We ran r2SCAN+U+rVV10 on ClIMn (P2_1/c, #14) and found that its DOS effective mass m*_DOS (holes) is 4.9 m0, its valence band effective density of states Nv at 300 K is 2.7e+20 cm^-3 and its ΔE to next VB (same spin) is 0.00 eV. When Br8Pa2Se (C2/m, #12) is calculated with r2SCAN+rVV10, the DOS effective mass m*_DOS (holes) is 2.9 m0, the valence band effective density of states Nv at 300 K is 1.3e+20 cm^-3 and the VB1–VB2 splitting is 0.35 eV.